First-principles data

B interstitial located at the Sigma 5 (310)[001] symmetric tilt boundary in L12-ordered Al3Sc, one solute atom per 1.06 nm²
functional: RPBE
remark: not checked against measurements
lowest segregation energy relative to an interstitial site in bulk Al3Sc (negative = favored): -0.92 eV